Calculated properties

Q: What does r²SCAN give for AgUF6 (space group P42/m)?
A: The highest magnetic moment on any atom is 0.88 μ_B, the magnetization is 0.00 T and the energy of the lowest non-ferromagnetic order relative to the ferromagnetic state is -3 meV per magnetic atom.

Q: What does r²SCAN+U give for Ce2Yb7O10 (space group P2/m)?
A: The density is 9.75 g/cm^3, the ΔE vs. competing phases is 68 meV atom⁻¹ and the density of states at the Fermi level is 0.53 per eV per atom.

Q: What does r²SCAN give for TlCa2IrO6 (space group C2/m)?
A: The calculated smallest valence-to-conduction band separation at the same k-point is 0.94 eV.

Task: estimate the r²SCAN+rVV10 result for BaZn(OH)4 (space group P4bm).
Answer: cell volume per atom 11 Å3/atom